Computed values

We ran harmonic transition-state theory on RPBE//rev-vdW-DF2 on the reaction Ru(C6H6)(chd)* → Ru(cyclo[CCHCHCHCHCH])(chd)* + H* on Al-terminated RuAl(100) precovered with 1.2 chd per nm² (1.61 nm² cell, chd: 1,3-cyclohexadiene) (remark: the barrier may be too low, as DFT didn't follow the whole path; may be too fast, as any rise to the separated fragments isn't counted; the reactant is unbound in this method, so this means little) and found that its log10 of the forward rate constant in s⁻¹ at 200 °C is -0.7, its log10 of the forward rate constant in s⁻¹ at 300 °C is 1.5 and its log10 of the forward rate constant in s⁻¹ at 400 °C is 3.0.

We ran DFT-r2SCAN on an O atom (bonded to 3 In; to 4 In without the defect; 3.70 Å from the defect) at interstitial H (charge -1; as a hydroxyl; nearest metals In at 2.5 Å, In at 2.6 Å, In at 2.7 Å, In at 2.9 Å and In at 3.0 Å) in amorphous form of In2O3 (remark: not checked against measurements; a learned potential made the glass; it may ionize in a larger cell; metals trap two of the electrons, and in HSE06 such forms are almost never as stable as charge +1; without the cell's charged background, about 0.2 eV higher per unit of positive charge; with the core hole its sign may differ) and found that its initial-state contribution to the O 1s binding energy shift from the average over O atoms in the defect-free film is -0.11 eV and its initial-state O 1s core-level binding energy shift relative to the same atom in the defect-free structure is -0.61 eV.

We ran DFT-r2SCAN on an O atom (bonded to 1 In and 4 Zn at 1.97 to 2.43 Å) in amorphous indium zinc oxide with an atomic In:Zn ratio of 1:2 (pristine, quenched model 7) (remark: such values missed their lab check; a learned potential made the glass) and found that its C_Q(¹⁷O) is 2.56 MHz and its EFG asymmetry parameter η is 0.46.

When an In atom (bonded to 5 O; 3.40 Å from the defect) at an O vacancy holding one H (charge +1; as H on metal; the missing O was bonded to 2 In and 1 Ga; nearest metals Ga at 2.0 Å, In at 2.1 Å, In at 2.2 Å, In at 3.4 Å and In at 3.6 Å) in amorphous indium gallium oxide with an atomic In:Ga ratio of 2:1 is calculated with DFT-r2SCAN (remark: such values missed their lab check, which had only other elements; a learned potential made the glass; includes a lasting rearrangement of the glass), the indium-115 quadrupolar coupling C_Q is 284 MHz and the EFG asymmetry parameter η is 0.14.

When copper interstitial at the I_2 intrinsic stacking fault on the (0001) plane in hexagonal CdSe (P63mc, #186) (q = +1) is calculated with r2SCAN (VASP) (remark: not checked against measurements; uncertain by about 0.01 eV from the potential step across the fault), the minimum segregation energy over sites in the planar fault, for the side of the polar fault on which the defect has the lower energy, negative if bound to the fault is 0.001 eV.

We ran LAK on r2SCAN geometries on a Ga atom (neighbours O at 1.82, 1.87, 2.04 and 2.12 Å; H at 1.69 Å; nearest metal Zn at 2.72 Å; 1.67 Å from the defect) at an O vacancy holding one H (charge +1; as H on metal; the missing O was bonded to 2 In and 1 Ga; nearest metals Ga at 1.7 Å, In at 2.2 Å, In at 2.3 Å, Ga at 3.0 Å and Zn at 3.1 Å) in a-InGaZnO4 (low density, 4.75 g/cc) (remark: such values missed their lab check; a learned potential made the glass) and found that its ⁷¹Ga quadrupole coupling constant (C_Q) is 16.7 MHz and its EFG asymmetry parameter η is 0.46.

We ran DFT-PBEsol on diffusion of the pair of substitutional Nb and a vacancy on Ni sites along the Σ5 (310)[001] symmetric tilt grain boundary in CsCl-type NiAl (remark: not checked against measurements) and found that its segregation energy referenced to the identical defect in bulk NiAl (negative values favor segregation) is -2.20 eV.

We ran RPBE//rev-vdW-DF2 on cleavage of SiHCl3* into SiHCl2* + Cl* on a NbSi2(10-12) slab terminated by Si and pre-covered by 3.9 CH3O per nm² (1.53 nm² surface supercell) (remark: it may split as it lands; the path may rise further; only an estimate, as no saddle converged; the reactant is unbound in this method, so this means little) and found that its E_TS − E_IS, with the adsorbed reactant as initial state is 0.65 eV.

We ran r2SCAN ΔSCF on HSE06 geometries on an N atom (bonded to 2 Si at 1.73 to 1.79 Å and 1 Sb at 2.07 Å; bonded to the added Sb; 5.0 Å into the amorphous Si3N4 from the other interface) at a Si dangling bond (backed by three N) with Sb in place of the Si (charge +1; spin moment 1 μB; 6.7 Å into the amorphous Si3N4 from the interface) in a stack of Si3N4 capped with SiO2 (remark: atoms' shifts narrowly missed their lab check; one small model of the interface; the mean of any spin-split line) and found that its ΔBE (N 1s, same atom, with defect minus without) is 0.09 eV.

We ran DFT-r2SCAN on an O atom (of a hydroxyl; neighbours Ga at 1.97 Å (which has 4 O), In at 2.16 Å (5 O), Zn at 2.35 Å (5 O); H at 0.994 Å; 0.99 Å from the defect) at interstitial H (charge +1; as a hydroxyl; nearest metals Ga at 2.3 Å, In at 2.5 Å, Ga at 2.8 Å, In at 2.9 Å and Zn at 3.0 Å) in amorphous InGaZnO_x (In/Ga/Zn molar ratio 5/1/3) (remark: not checked against measurements; a learned potential made the glass; includes a lasting rearrangement of the glass; without the cell's charged background, about 0.2 eV higher per unit of positive charge; with the core hole its sign may differ) and found that its initial-state contribution to the O 1s binding energy shift from the average over O atoms in the defect-free film is 1.07 eV and its initial-state O 1s core-level binding energy shift relative to the same atom in the defect-free structure is 0.81 eV.

We ran DFT-r2SCAN on a recoiling O atom in SiO2 (α-quartz structure, bonded to 2 Si, 180-atom cell at 0 K, kicked about 3° off the line of one of its bonds, towards that neighbour, 3° from pointing at a bonded neighbour, 71° from the c axis, on a line that passes 0.1 Å from the Si atom 1.6 Å ahead, one trajectory after a recoil of 51.4 eV) (remark: not checked against measurements; the pseudopotentials are a few % off in the closest collision) and found that its trajectory's peak potential energy above that of the defect-free crystal is 38.45 eV.

We ran PW6B95-D3(BJ)//ωB97X-D3(BJ) on the gas-phase reaction of Nb(N(CH3)2)5 with H2O2 to form Nb(N(CH3)2)4(OOH) and HN(CH3)2 (remark: the same calculation in ωB97M-V missed its lab check on transition metals' reaction enthalpies) and found that its ΔH_r(T = 298 K) is -68.6 kJ/mol.

We ran DFT-HSE06 on C replacing O, plus added H, near the interface of an amorphous Al2O3 layer on amorphous InGaZn4O7 (0.3 Å from interface 1 on the amorphous Al2O3 side) (remark: one site in one model; includes a wider rearrangement of the stack; its depth differs with its charge; the passivant doesn't stay bonded at the defect; a nearby site is lower; a lower state of another sort isn't counted; an unsure charge correction; not checked against measurements) and found that its binding energy with respect to atomic H (positive = exothermic binding) at E_F = E_V of amorphous InGaZn4O7 is 4.84 eV and its E_bind of H (isolated-atom reference, positive = stable against loss of the atom), E_F at mid-gap of amorphous InGaZn4O7 is 3.60 eV.

We ran HSE06 ΔSCF on r2SCAN+rVV10 geometries on an Al atom (in C2H6Al; bonded to 2 C, and to 3 O of the surface) of the adsorbed product of the step O-H* + AlMe3 → O-AlMe2* + CH4 on (010)-oriented β-Ga2O3 with a hydroxylated surface (terminal OH: 5.8 × 10¹⁴ cm⁻², bridging OH: 5.8 × 10¹⁴ cm⁻²) (coverage = 0.73/nm2) (remark: not checked against measurements; the product may have lower forms) and found that its aluminum 2p3/2 core-electron binding energy shift (ΔCEBE) from Al bonded to 3 C in an isolated Al(CH₃)₃ molecule is -1.67 eV.

We ran harmonic transition-state theory on r2SCAN+rVV10//rev-vdW-DF2 on the reaction SiH2Cl2* → SiH2Cl* + Cl* on Si-terminated IrSi(011) (axes b < a < c) precovered with 8.9 Cl per nm² (1.57 nm² cell) (remark: the same calculation in rev-vdW-DF2 missed its lab check on clean surfaces' barriers; the layer rearranges into a higher form than its reference, and a lower one may exist) and found that its log10 of the forward rate constant in s⁻¹ at 200 °C is 3.2, its log10 of the forward rate constant in s⁻¹ at 300 °C is 4.6, its log10 of the forward rate constant in s⁻¹ at 400 °C is 5.5, its log10 of the reverse rate coefficient in s⁻¹ per surface site at 300 °C, for unit coverages of the reacting species is 6.6 and its log10 of the reactive sticking probability at 300 °C, assuming no blocking by the layer is -8.5.

When Ti on Si's site with added H near the interface of nitrided SiO2 on the polar faces of 4H-SiC (3.1 Å inside 4H-SiC at interface 1 with nitrided SiO2 (Si face, (0001))) is calculated with DFT-HSE06 (remark: one site in one model; its depth differs with its charge; this method missed its lab check), the isotropic part of the C-13 hyperfine tensor on the atom with the most spin, charge state 0 is 88.0 MHz.